First-principles data

crystal, space group, case, functional, result
B2 C2 Li3 Si1, P3m1, -, DFT (r2SCAN), magnetic moment 0.00 μ_B/atom
tetragonal Mn₃Ge, -, -, DFT (r2SCAN), formation energy -0.15 eV/atom
MnB2O4, Pc, "double counting: following, kelvin: 600", PBEsol+DMFT at 600 K, "percentage of magnetic-ion-derived states at the poorer edge of the DMFT gap Eg, reported as 0 if Eg is zero or set by a wide band 0.0 %; site-averaged persistent magnetic moment μ_Mn in DMFT 4.9 μ_B"
Cs1 Cu3 S4 Ti1, P2₁/m, -, r2SCAN+rVV10, volume per atom 21.7 Å³/atom
Be3 O13 P4, P4₁2₁2, -, DFT (r2SCAN), high-frequency dielectric constant ε∞ (r2SCAN) 2.29
Co2O(PO4), P-1, -, r2SCAN+U, volume per atom 10.4 Å³/atom
Cl6 Cu1 Ti1, P1̄, -, r2SCAN+U+rVV10, magnetic moment 0.00 μ_B/atom
O4 Sb1 Sc1, I4₁md, -, DFT-PBE, formation energy -2.27 eV/atom